* ZrAuAg2 [I-4m2]: r2SCAN volume 18.3 Å³/atom
* ZrTi2W [P4/mmm]: PBEsol (remark: without LO-TO splitting) top optical phonon 260 cm-1